DFT (r2SCAN) predicts that Eu₄CmO(BO₃)₃ (space group Cm, monoclinic) has an effective mass of electrons of 0.88 m₀.
DFT (r2SCAN) gives NaTi₂O₂(AsO₄) (space group C2/c, monoclinic) an oxygen 2p occupation number per atom of 4.9 and a centre of gravity of the occupied O 2p states with respect to the top of the valence band of -2.87 eV.
DFT (r2SCAN) gives K₂CaH₄ (space group I4/mmm, tetragonal) a computed lowest direct bandgap of 3.93 eV.
DFT (r2SCAN) gives La2PdPt (space group Amm2) a ħω_p of 4.84 eV, an RMS Fermi velocity of 5.64 ×10⁵ m/s, a ρ_0λ product of 12.2 ×10⁻¹⁶ Ω m², a smallest intraband plasma frequency of 4.07 eV, a largest principal value of ω_p of 5.47 eV and a ρ × λ (best axis) of 9.50 ×10⁻¹⁶ Ω m².